Calculated properties

Compound & System & Theory & Remark & Result \\
\hline
hydroxylated bixbyite In2O3(111), with 3.4 bridging OH per nm² & band of the O-H stretch of weakly hydrogen-bonded OH bonded to three In (the lower in wavenumber of 2 such; one mode per cell) at the reacting site after the step O-H* + HfCl4 → O-HfCl3* + HCl, 1.8 nm² cell & r2SCAN+rVV10 & the product may have lower forms & mean length of the stretching bonds 0.975 Å; Cartesian force constant between the bond's two atoms (along the bond) 43.8 eV/Å²; hydrogen-bond length from H to Cl 2.26 Å \\
hydroxylated (0001) surface of α-Al2O3 at a bridging OH coverage of 15.3 nm⁻² & band of the O-H stretch of weakly hydrogen-bonded OH bonded to two Al (3 modes per cell) at the reacting site after the step O-H* + MoCl5 → O-MoCl4* + HCl, 1.4 nm² surface cell & r2SCAN+rVV10 & the product may have lower forms & mean length of the stretching bonds 0.964 Å; Cartesian force constant between the bond's two atoms (along the bond) 47.6 eV/Å²; hydrogen-bond length from H to Cl 2.37 Å \\
clean 2×1-reconstructed Si(001) surface & band of the P-H stretch of PH2 bonded to Ge (one mode per cell) at the reacting site after the step PH3(g) → PH2* + H* (at the two atoms of one dimer (bare Ge and bare Ge)), 2.4 nm² surface cell & r2SCAN+rVV10 & the product may have lower forms & mean length of the stretching bonds 1.425 Å; Cartesian force constant between the bond's two atoms (along the bond) 19.4 eV/Å² \\
β-Si3N4(0001) (NH2: 6.0 nm⁻², NH: 6.0 nm⁻²) & band of the Si-N stretch of NH2 bonded to Si (mixed with the motion of the slab's own bonds; skeletal bend at Si bonded to four N; 9 modes per cell), 1.5 nm² surface cell & rev-vdW-DF2 & - & mean length of the stretching bonds 1.741 Å \\
hydroxylated m-HfO2(-111) surface (OH coverage: 2.3 nm⁻² terminal, 2.3 nm⁻² bridging) & band of the antisymmetric C-H stretch of CH3 bonded to Si (6 modes per cell) at the reacting site after the step O-H* + SiMe3Cl → O-SiMe3* + HCl, 1.3 nm² surface cell & r2SCAN+rVV10 & the product may have lower forms & mean length of the stretching bonds 1.096 Å; Cartesian force constant between the bond's two atoms (along the bond) 29.7 eV/Å² \\
AlN(10-10), with one NH2 on each top Al and one H on each top N & band of the antisymmetric N-H stretch of weakly hydrogen-bonded NH2 bonded to Al (3 modes per cell) at the reacting site after the step N-H* + HfCl4 → N-HfCl3* + HCl, 0.9 nm² cell & rev-vdW-DF2 & the product may have lower forms & mean length of the stretching bonds 1.023 Å \\
cubic (zinc-blende) ZnS(110) with H2S adsorbed two-thirds molecularly and one-third dissociatively as SH and H, at one molecule per surface Zn site & band of the S-H stretch of SH2 bonded to Zn (the 3rd highest in wavenumber of 6 such; one mode per cell), 1.2 nm² surface cell & rev-vdW-DF2 & - & mean length of the stretching bonds 1.385 Å \\
α-cristobalite SiO2(101) surface with 4.9 NH2/nm² & band of the antisymmetric N-H stretch of weakly hydrogen-bonded NH2 bonded to Si (3 modes per cell) at the reacting site before the step N-H* + Hf(NEtMe)4 → N-Hf(NEtMe)3* + HNEtMe, 1.6 nm² surface cell & rev-vdW-DF2 & one of several forms of this termination & mean length of the stretching bonds 1.020 Å \\